Simulation summary

With GGA-PBE, we obtain for the (111) face of cuprite Cu₂O (thickness t = 5.0 Å) a surface energy of 0.73 J/m2.